Calculated properties

r²SCAN gives AgCu4(110) (No. 123) (thickness t = 7.6 Å) an E_vac − E_F of 4.5 eV.
MEAM (force field) gives V4Pd5 (No. 139) an elastic stiffness constant C44 of 69.26 GPa, a ν_VRH of 0.372, an isotropic aggregate V_P of 5.357 km s⁻¹, a v_t (polycrystal) of 2.420 km s⁻¹ and a θ_D from elastic constants of 333.7 K.
PBEsol predicts that the point defect V_N^× (site 2 of 2) in Sc3Hf2ZrN6 (No. 12) (36-atom supercell) has an electronic density of states near the Fermi level (within about 0.4 eV) of 0.229 states/eV per atom.
PBEsol predicts that Np2Pt2In (P4/mbm) has a calculated electronic band gap of 0.0 eV.
rev-vdW-DF2 predicts that the point defect Cl_S (site 4 of 4) in W2SnS4Se2 (No. 1) (on 1 of 16 sublattice sites) (remark: doubtful: it includes the strain energy of another functional's geometry) has a substitution energy of -0.2 eV.
PBEsol predicts that FePd6Zn5(100) (No. 12) (thickness t = 19.6 Å) has an electronic density of states near the Fermi level (within about 0.2 eV) of 0.449 states/eV per atom, a spin polarization ratio near the Fermi energy of -37.55 % and a maximum site-projected spin moment of 3.130 μ_B.
r²SCAN gives LiLa2TaO6(11-20) (No. 148) (thickness t = 11.3 Å) (remark: doubtful: it includes the strain energy of another functional's geometry) a surface formation energy of 1.0 J m-2.
r²SCAN gives the point defect H_i^× in CuInSn (No. 166) (24-atom supercell) a largest host-atom relaxation distance of 0.239 Å.